Calculated properties

Within the study of adsorption in HSE06+D4 (starting from r2SCAN's structures), Mo$_{3}$B (010) (space group Cmcm) is found to have a H adsorption energy (HSE06+D4) of -1.44 eV. KGdCuO$_{3}$ (001) (space group P2$_{1}$/m) was studied in r2SCAN+U+rVV10, where its IP equals 3.84 eV. Ba$_{2}$(O$_{2}$)F$_{2}$ (space group Cmce) was studied in hybrid DFT (HSE06), where its net magnetic moment μ equals 0.00 μB per atom. Within DFT (r2SCAN), Li$_{2}$Ga$_{3}$SbO$_{8}$ (01$\bar{1}$2) (space group R$\bar{3}$m) is found to have a γ$_{surf}$ of 1.17 J/m^2. AgCuGa$_{2}$Se$_{4}$ (space group I$\bar{4}$) was studied in DFT (r2SCAN), where its theoretical density equals 5.58 g/cm^3, its formation energy with respect to competing phases equals 11 meV atom⁻¹ and its crystal binding energy relative to isolated atoms equals 3.36 eV per atom. Within DFT (r2SCAN), TiAg$_{3}$ (space group Pmmn) is found to have a theoretical density of 9.06 g/cm^3, a formation energy with respect to competing phases of 109 meV atom⁻¹, a crystal binding energy relative to isolated atoms of 3.24 eV per atom and a total density of states (TDOS) at E$_{F}$ of 0.43 per eV per atom. Within r2SCAN+rVV10, CsV$_{2}$Br$_{6}$ (space group P$\bar{3}$1m) (remark: the magnetic order is undecided) is found to have a maximum local magnetic moment of 2.22 μB, a magnetisation μ$_{0M}$ of 0.19 T and an energy gain of the FM state over the most stable alternative spin configuration of 0.0 meV per magnetic atom. Ba7CuRu16O48 (space group Cm) was studied in DFT (r2SCAN), where its formation energy equals -1.56 eV per atom. Within DFT (r2SCAN), the (210) surface of SrGd2BeO5 (space group Pna21) is found to have a γ$_{surf}$ of 1.27 J/m^2. HfCuSi (space group I4/mmm) was studied in r2SCAN with the RPA's correction, where its average vacancy-set energy with RPA correction equals 2.46 eV. Within DFT (r2SCAN), K$_{4}$As$_{2}$Se$_{5}$ (space group Cm) is found to have an elastic shear modulus of 5 GPa and a Young's modulus E of 12 GPa. Within r2SCAN+rVV10, CdZr(AsO$_{4}$)$_{2}$ (space group C2/m) is found to have a K$_{0}$ of 67 GPa. Within DFT (r2SCAN), MgTiGa$_{2}$ (102) (space group P4/mmm) is found to have a γ$_{surf}$ of 1.08 J/m^2. Nb$_{8}$Re (space group I4/mmm) was studied in DFT (r2SCAN), where its calculated E$_{gap}$ equals 0.00 eV. Within DFT (r2SCAN), SrRh$_{4}$As$_{3}$ (space group P4/mmm) is found to have a V/N of 18.1 Å^3/atom. Within DFT (r2SCAN), Zr$_{2}$Ta$_{3}$Ga$_{2}$Ge$_{2}$ (100) (space group P2$_{1}$/c) is found to have a γ$_{surf}$ of 1.81 J/m^2.